Simulation summary

According to PBEsol ΔSCF on r²SCAN+rVV10 geometries, a surface Ru atom (bonded to H and 9 Ru; level with the adsorbate-free surface's top heavy atom) beside intact adsorbed W(NtBu)2(NMe2)2 on pristine Ru(0001) (0.63 nm⁻² coverage) (remark: its lab check passed, but had no case like this; partly dissociated, with a bond stretched by over 18%; at best metastable, as a reacted form is lower) has a Ru 3d5/2 core-level binding energy relative to E_F (calibrated against one experimental peak) of 279.67 eV and a Ru 3d5/2 BE shift from the substrate signal of -0.32 eV.